First-principles data

LDA+SOC run on GeSi₄C [Imm2] finished: density of states within about 0.2 eV of the Fermi level = 0.040 states/eV per atom
PBEsol run on In₂Si [C2/m] finished: density of states within about 0.2 eV of the Fermi level = 0.382 states/eV per atom
r2SCAN+SOC run on L10 RhV finished: density of states within about 0.2 eV of the Fermi level = 1.042 states/eV per atom
optB86b-vdW run on NbTaGe [Fmmm] finished: density of states within about 0.2 eV of the Fermi level = 0.646 states/eV per atom
PBEsol run on Fe5Ir [C2/m] finished: density of states within about 0.2 eV of the Fermi level = 0.878 states/eV per atom, spin polarisation near the Fermi level = 12.31 %, shear modulus (Hill average) = 101.5 GPa, Young's modulus (Hill average) = 262.4 GPa, largest spin moment on one atom = 2.533 μB, Poisson's ratio (Hill average) = 0.292
r2SCAN run on Pb₄SiGe₃ [P3m1], cell parameters taken from Sn₄SiGe₃ finished: density of states within about 0.2 eV of the Fermi level = 0.101 states/eV per atom
HISS run on ScHf2Cu3 [P4/mmm], on the lattice of ScHf2Rh3 finished: density of states within about 0.2 eV of the Fermi level = 0.734 states/eV per atom
r2SCAN+D3(BJ) run on AlAgMg [Cmcm], cell parameters taken from MgCuAl finished: density of states within about 0.2 eV of the Fermi level = 0.263 states/eV per atom